DFT results

Calculations on an interstitial Al atom in OSG (SiCOH) with two methyl groups per three Si atoms (charge +2 e, most stable site in each amorphous cell, cell-averaged) with r2SCAN (remark: this method missed its lab check; the glass is a bond-switching model) yield a nearest-neighbor distance of Al of 1.90 Å. Calculations on interstitial Al in amorphous GeO2 (charge +2 e, most stable site in each amorphous cell, cell-averaged) with r2SCAN (remark: this method missed its lab check; a learned potential made the glass) yield a nearest-neighbor distance of Al of 1.73 Å.